DFT results

compound; functional; remark; result
amorphous AsTeSe (atomic ratio As:Te:Se = 5:30:65); r2SCAN+rVV10; a learned potential made the glass; "density 4.806 g/cm^3; elastic modulus (E) 15.5 GPa; CN_avg 2.14; mean bond length 2.521 Å; formation energy E_f 0.0840 eV atom⁻¹"
amorphous BN:H (59 at.% B, 30 at.% N and 11 at.% H, mass density 1.821 g cm⁻³); r2SCAN+rVV10; a learned potential made the glass; "elastic modulus (E) 137 GPa; CN_avg 3.76; mean bond length 1.595 Å; formation energy E_f -0.486 eV atom⁻¹; pressure (p) -0.98 GPa"
amorphous Bi–Ta–Zr–O (17.1 at.% Bi, 12 at.% Ta, 5.1 at.% Zr and 65.8 at.% O); r2SCAN with HSE06's shift; a learned potential made the glass; "calculated Tauc-plot optical bandgap 3.99 eV; real part of the refractive index at 633 nm 2.259"
amorphous GaGeSbS (atomic ratio Ga:Ge:Sb:S = 15:40:5:40); hybrid DFT (HSE06); a learned potential made the glass; calculated bandgap without tail states 1.74 eV